Calculated properties

At the HSE06 on r²SCAN+rVV10 geometries level, Si/Ce co-substituted Pca2₁ HfO2 (Si on 6.25% of cation sites, Ce on 6.25% of cation sites) (fully relaxed, single Hf28Si2Ce2O64 SQS) (remark: not checked against measurements) shows a calculated energy gap (counting any defect levels) of 4.15 eV. At the level of a mean-field microkinetic model on optB88-vdW//rev-vdW-DF2 (worse than guessing on published processes), thermal ALD of Ni2Al3 from bis(ethylcyclopentadienyl)nickel with subsequent AlH(CH3)2 doses, on the (10-11) face of Ni2Al3 terminated by Al (doses: 10 Pa for 2 s then 100 Pa for 10 s, with 5 s purges) (remark: this model missed its lab check; the model has no sink for the precursor's carbon, so any that stays limits growth; the cycles deposit an excess of the co-reactant's metal, with solid Al4C3 favoured; the co-reactant alone keeps depositing its own metal) shows a net Al atom uptake per ALD cycle at 100 °C of 66 atoms/nm² and a net Ni atom uptake per ALD cycle at 100 °C of 0.00 atoms/nm². According to optB88-vdW//rev-vdW-DF2, the loss of one F atom from adsorbed MoF6 to the Mo(110) surface, leaving MoF5* and F*, at a CH3 precoverage of 3.6 per nm² (1.12 nm² of surface per periodic cell) (remark: the same calculation in rev-vdW-DF2 missed its lab check on clean surfaces' barriers; it may split as it lands; the saddle is mainly another motion than the bond's breaking; further bonds break past the saddle) has a forward activation barrier from the adsorbed reactant of 0.58 eV. At the r²SCAN (VASP) level, Ni replacing Al at the coherent twin interface with (111) twin plane in Al3Sc [Pm-3m, #221] (mirror-related twin domains) shows a ΔV_rel at a site remote from the fault plane of -6.0 Å3. According to r²SCAN on HSE06 geometries, a Co substitutional on Al in corundum (Al2O3) (charge -2, spin 1, about C3 symmetry, nucleus: Al with 6 O at 1.78 to 2.00 Å, 3.56 Å from the atom with the most spin, mean of 3 alike) has a ²⁷Al CQ of -5.67 MHz and a Voronoi atomic spin population ρ of 0.001 electrons. At the RPBE on r²SCAN geometries level, solute W atoms in Ru2Al3 [I4/mmm, #139] (rich limits from the elemental reference phases or the onset of spontaneous vacancy formation, neglecting secondary compound phases) (remark: the same calculation in r2SCAN missed its lab check; this route is in doubt) shows an equilibrium activation energy Q for diffusion via Ru vacancies in the Ru-rich limit, measured from its lowest-energy site of 7.68 eV and an activation energy for Ru-vacancy-mediated diffusion at equilibrium under Al-rich conditions, referenced to the most stable site of 3.46 eV. According to r²SCAN with a full core hole, an O atom (neighbours Ga at 1.93 Å (which has 4 O), Ga at 1.96 Å (4 O), Ga at 2.00 Å (5 O); 1.98 Å from the defect) at an O vacancy (charge +2; the missing O was bonded to 3 Ga; nearest metals Ga at 1.8 Å, Ga at 2.0 Å, Ga at 2.3 Å, Ga at 2.5 Å and Ga at 3.2 Å) in amorphous indium gallium oxide with an atomic In:Ga ratio of 1:5 (1 eV broadening, energies calibrated against the measured ZnO peak) (remark: not checked against measurements; a learned potential made the glass; includes a lasting rearrangement of the glass) has an absolute height of the 1st of 2 peaks in the oxygen K-edge absorption spectrum of 1.49 Mb and an oxygen K-edge photoabsorption cross section at peak 2 of 2 of 0.76 Mb. According to r²SCAN with HSE06 band edges, the P interstitial in beta-MoSi2 [P6222, #180] (remark: an unsure finite-size correction; a lower state may be missing; this method missed its lab check) has a (+/-) CTL above the VBM of 0.23 eV and a (+/-) CTL below the CBM of 0.30 eV. According to harmonic transition-state theory on optB88-vdW//rev-vdW-DF2, the reaction HCOOH* → HCO* + OH* on Ru(0001) precovered with 1.3 hfac per nm² (1.59 nm² cell, hfac: hexafluoroacetylacetonate) (remark: the same calculation in rev-vdW-DF2 missed its lab check on clean surfaces' barriers; any barrier to entering the layer is left out) has a log10 γ (reaction probability per gas-phase collision with the surface, no blocking by the layer, 300 °C) of 0.0. At the RPBE on rescaled r²SCAN geometries level, (10-10) cleavage of ZrB2 [P6/mmm, #191] (isostructural with AlB2, separated along a stepped surface, in-plane cell edges 3.17 and 7.10 Å) (remark: not checked against measurements; may be of another magnetic state) shows a relaxed cleavage energy (sum over both faces, most stable structure found in r2SCAN) of 6.64 J m⁻². At the LDA + Kubo-Greenwood on PBEsol geometries level, randomly distributed Ru_Ni substitutional defects in NiAl [Pm-3m, #221] (Ni-site fraction 24%, overall site fraction 11.8/100, no phonons, direction-averaged) shows an electrical resistivity in the T → 0 limit of 47.0 μΩ·cm and a residual electrical resistivity normalized by defect concentration of 4.0 μΩ cm per % of sites. According to r²SCAN+rVV10, the etch step (*Si)(*SiH)SiH2 → the surface without it + SiH2(g) (SiH2 leaving; once the site has reacted with 1 H2) on Si(110), with one H on each top Si atom (1.25 nm² cell) (remark: this method missed its lab check on desorption) has a reaction energy E_rxn with the separated products as the final state of 3.40 eV. At the r2SCAN meta-GGA level, an unsupported nanowire of diameter 0.42 nm with its axis along [111], made of Mo3Al [Pm-3n, #223] (8-atom Al2Mo6 repeat unit, axial transport at 300 K) (remark: not checked against measurements; partly reconstructed from the ideal cut; magnetic here, unlike the bulk, perhaps spuriously; another spin state competes; gapped, so only thermal carriers conduct and the value is very unsure) shows a conductance in the ballistic limit of 0.0803 G₀, a ballistic Landauer conductance per cross-sectional area G/A of 0.0440 ×10¹⁵ S/m², an area-normalized ballistic conductance relative to bulk of 0.0859 and an electrical conductivity normalized to the bulk value for the same constant relaxation time of 0.0407. According to r²SCAN+rVV10, a single S adatom on Ir(100) has a nearest-neighbor Ir distance at the saddle point of the minimum-barrier hop of 2.21 Å, a saddle-point height over the outermost atom of the clean surface, lowest-energy hopping path of 1.77 Å, a Bader charge at the transition state for the most favourable hop of -0.24 e and an unsigned Hirshfeld spin moment of the adatom in the transition state for the easiest hop of 0.00 μ_B. According to r2SCAN meta-GGA, a Ga atom (bonded to 4 O; 2.86 Å from the defect) at an O vacancy with one H 2.5 Å away (charge -1; as H on metal; the missing O was bonded to 1 Ga and 2 Zn; the metals nearest to the vacant site are Ga at 1.6 Å, Zn at 1.7 Å, Zn at 2.2 Å, Ga at 2.9 Å and Ga at 3.3 Å) in amorphous Ga-Zn oxide (Ga:Zn = 1:1) (remark: such values missed their lab check; a learned potential made the glass; metals trap two of the electrons; the sign means little, as η is near 1) has a ⁷¹Ga QCC (C_Q) of 22.1 MHz and an EFG asymmetry parameter η of 0.90. At the transition-state theory on RPBE//r²SCAN+rVV10 level, the reaction O-AlMe2* + H2O2 → O-AlMe(OOH)* + CH4 (co-reactant's ligand exchange; following O-H* + AlMe3 → O-AlMe2* + CH4; the grafted Al is bonded to one O and one OH of the surface) on hydroxylated α-cristobalite SiO2(101) (single silanols, 4.9 OH/nm²) (calculated in a cell of 1.63 square nanometers) (remark: r2SCAN+rVV10 missed its lab check on barriers) shows a log10 of the rate constant (s⁻¹) for reaction from the adsorbed state at 300 °C of 6.9 and a log10 of the rate constant (s⁻¹) for reaction from the adsorbed state at 400 °C of 7.7. According to ωB97M-V//ωB97X-D3(BJ), the protolysis reaction ZrF4(g) + HN(CH3)2(g) → Zr(N(CH3)2)F3(g) + HF(g) (remark: this method missed its lab check on activation energies; the saddle lies below the separated products) has a H(TS) − H(separated reactants) at 298 K on the singlet (S = 0) surface of 75.4 kJ mol⁻¹. According to RPBE, a single Cu adatom on Al(111) with Ni in a quarter of its top layer (remark: the same calculation in r2SCAN+rVV10 missed its lab check on metal adatoms; the adatom is only metastable, as it can enter the surface; a lower site may have been missed; the adatom is metastable, as it's lower once it enters or rearranges the surface; the clean slab's structure differs between functionals; the added element's arrangement is assumed) has an energy of adsorption from the free atom (negative for stable adsorption) of -4.031 eV. At the LAK ΔSCF on r²SCAN geometries level, a W atom (bonded to 1 H at 1.87 Å, 2 O at 2.03 to 2.08 Å and 6 W at 2.72 to 3.27 Å; bonded to the added H; in the electrode's outer plane that the polarization points away from) at interstitial H (0.9 Å outside the electrode's outer plane that the polarization points away from) in a stack of orthorhombic Hf0.5Zr0.5O2 film between (001)-oriented tungsten electrodes, with 6.0 extra oxygen atoms per square nanometer (remark: atoms' shifts narrowly missed their lab check; one small model of the interface; the stack has a lower, rebuilt form) shows a Fermi-level-referenced W 4f7/2 binding energy (calibrated with one measured line) of 31.57 eV and a ΔEB(W 4f) relative to the electrode-interior average without the defect of 0.54 eV. At the HSE06 hybrid DFT level, a pair made of a Mg substitutional on Hf and a vacant O site in monoclinic HfO2 [P21/c, #14] (O site with 3 Hf ligands, mean bond length 2.08 Å, net spin moment 0 μB when the charge is 0 and 1 μB when it is -1, metastable geometry at charge 0) shows a (0/-) CTL above the VBM of 4.42 eV and a (0/-) CTL below the CBM of 1.29 eV. According to HSE06 on r²SCAN geometries, In2O3 (Ia-3) with Se on 2.08% of the O sites (9.5×10²⁰ cm⁻³) (periodic array of neutral dopants, at the undoped r2SCAN lattice, no spin-orbit coupling) (remark: not checked against measurements) has a conduction band velocity normalized to the undoped band's at the level one electron per dopant would reach (corrected for the dopant array's band folding) of 1, a spectral weight of the unfolded conduction band at the level corresponding to one electron per dopant of 96 %, a relative Se weight in conduction-band states at the one-electron-per-dopant filling level of 1.5 % and a CB weight on replaced host atom (undoped, at EF for n = N_dopant) of 1.0 %. According to ωB97M-V//r²SCAN+rVV10, the ligand transfer O* + SiF4 → O-SiF3* + F*, which hands F to a top Zr atom (originally bonded to 6 O) on clean (-111)-oriented slab of monoclinic ZrO2 (simulation cell with a 1.33 nm² cross-section parallel to the surface) (remark: not checked against measurements; a higher saddle may lie on the way; the saddle covers only a later part of the step; the saddle covers only part of the step) has an Ea,rev of 0.24 eV. At the optB86b-vdW on r²SCAN geometries level, vacancy-mediated Be diffusion in TaC [Fm-3m, #225] (substitutional on the Ta site, paired with V_Ta) (remark: not checked against measurements; the lowest pair isn't fully relaxed) shows a solute–vacancy binding energy (positive = attractive) of -0.08 eV. At the r²SCAN+rVV10 level, perovskite-phase BaTiO3 with Cd occupying 1 of the Ba sites in 8 formula units (stress-free, space group Cm, pseudocubic axes a ≤ b ≤ c) (remark: this method missed its lab check; functionals give different space groups; the cell is polar, so this may be a frozen ferroelectric's response) shows a soft-mode wavenumber along a of 53 cm⁻¹, a soft-mode frequency along the b axis of 53 cm⁻¹, a frequency of the c-polarised soft phonon of 54 cm⁻¹, a soft-mode fraction of the ionic dielectric constant along a of 0.11, a soft-mode fraction of the ionic dielectric constant along b of 0.11 and a relative contribution of the soft mode to the lattice dielectric constant along c of 0.10. According to harmonic transition-state theory on RPBE//rev-vdW-DF2, the splitting of surface-bound H2O into surface-bound OH and H on the rhodium (111) surface already carrying 1.9 cyclopentadienyl ligands per square nanometer (1.57 nm² of surface per periodic cell) has a log10 k_fwd (s⁻¹) at 200 °C of 2.4, a log10 k_fwd (s⁻¹) at 300 °C of 4.0, a log10 k_fwd (s⁻¹) at 400 °C of 5.1, a log₁₀(k_−1/s⁻¹), reverse step, per site with θ = 1 for each reacting adsorbate, T = 300 °C of 7.6 and a log10 γ (reaction probability per gas-phase collision with the surface, no blocking by the layer, 300 °C) of -9.4. According to r²SCAN molecular dynamics, the recoil ejection of TiF2 from the surface of initially bare TiN(100), then modified (N replaced by 3 F: 1.4 per nm²) (kick along the outward normal to the group TiF2 as a whole with ligands that it shared with its neighbours, which has 4 Ti-N and 4 F-Ti bonds to the surface and whose Ti lies 1.79 Å below the highest atom, 0.71 nm² cell at 0 K, one trajectory after a recoil of 9.158 eV) has a sphere-integrated magnetic moment on the TiF2 fragment after 137.66 fs of 1.43 μ_B, a sphere-integrated magnetic moment on the TiF2 fragment after 171.34 fs of 1.37 μ_B and a sphere-integrated magnetic moment on the TiF2 fragment after 207.83 fs of 1.44 μ_B. At the rev-vdW-DF2 level, CO_Se in free-standing monolayer 1T-PtSe2 (remark: depends on the cell's size; a lower bound, as the guest's own compounds aren't counted; not checked against measurements) shows a formation energy in the neutral charge state in the Pt-rich limit, with C referenced to graphite and O to gas-phase O2 of -0.20 eV and a formation energy in the neutral charge state in the Se-rich limit, with C referenced to graphite and O to gas-phase O2 of 0.24 eV. According to r²SCAN+rVV10, the etch step (*Ge)(*Si)(*SiH)Ge(OH) + H2O(g) → (*Ge)(*SiH)Ge(OH)2 + *SiH (H2O breaking the Ge-Si back bond) on (2×1)-reconstructed Si0.5Ge0.5(100) surface with each dimer atom terminated by one hydrogen atom (reacting Ge with initial Ge–O 1.81 Å, Ge–Si 2.40 and 2.48 Å and Ge–Ge 2.45 Å, 2.40 Å bond cleaved, 1.22 nm² supercell) (remark: one random arrangement of the alloy) has a bond length d_Ge–O in the product for the bond formed in the reaction of 1.80 Å and a bond length d_Si–H in the product for the bond formed in the reaction of 1.48 Å. At the r²SCAN ΔSCF level, a Zn atom (with a share of the trapped electrons; neighbours O at 1.95 and 2.01 Å; nearest metal Zn at 2.43 Å; 1.57 Å from the defect) at an O vacancy (charge 0; the missing O was bonded to 1 In, 1 Ga and 2 Zn; nearest metals Zn at 1.6 Å, Zn at 1.6 Å, In at 2.0 Å, Ga at 2.3 Å and Zn at 3.3 Å) in amorphous In-Ga-Zn oxide (In:Ga:Zn = 2:1:3) (remark: not checked against measurements; a learned potential made the glass) shows a Zn 2p chemical shift in binding energy, referenced to the average of all Zn sites in the defect-free film of 0.12 eV. At the r2SCAN meta-GGA level, the S interstitial in TiSi2 [Fddd, #70] (competing low-energy geometry, S_Si plus the kicked-out Si in an off-lattice position, S coordination: 5 Ti + 6 Si, d(S–nearest ideal Si site) = 0.04 Å) shows a S Bader charge of -1.15 e and a volume of the S atom's Bader basin of 17.4 Å3. At the RPBE//rev-vdW-DF2 level, SiOCH3 adsorbed at the Si-terminated ZrSi2(021) surface, indexed with c < a < b (remark: the same calculation in rev-vdW-DF2 missed its lab check) shows an energy of formation from CH4(g), H2O(g), SiH4(g) and H2(g) of 0.15 eV. According to HSE06 hybrid DFT, an In vacancy near the interface of Al2O3 on an In-terminated InP(001) surface (d = 6.5 Å from interface 1 on the InP side, upper InP (001) face with cation termination contacting Al2O3, 4×P coordination) (remark: one site in one model; a metastable level; this method missed its lab check) has a -2/-3 CTL relative to the InP VBM of 1.02 eV, a trap depth below the InP conduction band edge, -2/-3 transition of 0.30 eV, a (-2/-3) charge transition level above the VBM of amorphous Al2O3 of 2.79 eV and a conduction band minimum of amorphous Al2O3 minus the (-2/-3) charge transition level of 2.64 eV.